DFT results

formula  space group  method  result
tetragonal Au2MgO4  I41/a  r2SCAN meta-GGA  energy separation ΔE to the next valence band 0.00 eV
monoclinic U2CeTl3Se6  C2/m  r2SCAN+rVV10 shifted to the HSE06 gap  n(0) 2.89; ion-clamped dielectric constant 8.36; 589 nm refractive index 2.56; Δn(λ → ∞) 0.266; birefringence value (Δn) at λ = 589 nm 0.760; threshold energy for direct absorption of 1 per micrometer 1.46 eV
Rb2ThBr2Cl4  I4/mmm  r2SCAN+rVV10  m_n* parallel to the (001) plane 20 m_0; electron mass parallel to the c-axis 19 m_0
cubic ZnGd  Pm-3m  r2SCAN meta-GGA  magnetic moment at the Gd site 7.30 μB; magnetic moment at the Zn site 0.04 μB